First-principles data

We ran DFT-PBEsol on CoGdPbSi₂ (Aem2, orthorhombic) (at 2.5 GPa) and found that its longest distance from Gd to its first shell of neighbours is 3.463 Å and its change in volume is -2.418 %.

When GaGd₄Hg₂Pt (Pmmm, orthorhombic) (uniaxially strained by -2.25% along [010]) is calculated with DFT-PBEsol, the longest distance from Gd to its first shell of neighbours is 3.626 Å and the mean transverse strain is 0.832 %.